DFT results

1. scission of chemisorbed HBr into adsorbed Br and H on C54-TiSi2(111) terminated by Si: optB88-vdW//rev-vdW-DF2 (remark: not checked against measurements) reaction energy E_rxn, non-interacting separate adsorbates -1.17 eV
2. the reaction NH2* + O* → NH* + OH* on Rh(111): rev-vdW-DF2 (remark: not checked against measurements) reaction energy E_rxn, non-interacting separate adsorbates 0.00 eV
3. clean (111) facet of Cu, reaction Hhfac → C5HF6O2* + H* (by C-H scission; Hhfac = hexafluoroacetylacetone (enol)), A = 0.88 nm² per cell: optB88-vdW//r2SCAN+rVV10 (remark: not checked against measurements) reaction energy from the separated reactants to the adsorbed products 0.17 eV
4. methylated amorphous SiO2 with 2.8 Si-CH3/nm² and 1.4 OH/nm² (model of SiOCH), reaction O-H* + WCl5 → O-WCl4* + HCl, A = 1.45 nm² per cell: r2SCAN+rVV10 (remark: not checked against measurements; one patch of a glass that a learned potential made; the slab may have a lower form) reaction energy from the separated reactants to the adsorbed products -0.63 eV, reaction energy to the fully separated products, referenced to the separated reactants -0.43 eV, E_des of the gaseous product 0.20 eV
5. reaction CH3C(CH2)CH2* → tmm* + H* on Al-terminated θ-CuAl2(001), tmm: trimethylenemethane: rev-vdW-DF2 (remark: not checked against measurements) reaction energy E_rxn, non-interacting separate adsorbates -0.20 eV
6. elementary step CHCHCCHCH* → CHCHCCH* + CH* on CoSi2(110) with mixed Co/Si termination: rev-vdW-DF2 (remark: not checked against measurements) reaction energy E_rxn, non-interacting separate adsorbates 0.84 eV
7. Ir(CH2CHCH2)(CO)2* → Ir(CH2CHCH2)(CO)* + CO* on Ir(211): optB88-vdW//rev-vdW-DF2 (remark: this method puts whole depositions too far uphill) reaction energy E_rxn, non-interacting separate adsorbates -0.68 eV
8. reaction MoO2Cl2* + SiH3* → MoO2Cl* + SiH3Cl* on Si-terminated hexagonal MoSi2(10-11): r2SCAN+rVV10//rev-vdW-DF2 (remark: this method puts whole depositions too far uphill) reaction energy E_rxn, non-interacting separate adsorbates 0.74 eV